Simulation summary

* silver niobium sulfide Ag3NbS4 (P-43m): LDA bulk modulus K 35 GPa
* Laves phase CsBi2 (Fd-3m): PBEsol bulk modulus K 31 GPa
* ordered In0.5Ga0.5Bi (P3m1): PET-OMat-S (machine-learned potential) bulk modulus K 32 GPa
* w-BN: PBE bulk modulus K 372 GPa; vs experimental value: bulk modulus = 400 GPa (wurtzite, 300 K)
* Ga2AlPAs2 (I-4m2): PET-OMAD-S+D3(BJ) (machine-learned potential) bulk modulus K 76 GPa
* TcN (P63/mmc): PBE bulk modulus K 350 GPa
* B2 PtAl: PET-OMat-S (machine-learned potential) bulk modulus K 182 GPa
* In4Sb3Bi (P-4m2): PBE bulk modulus K 35 GPa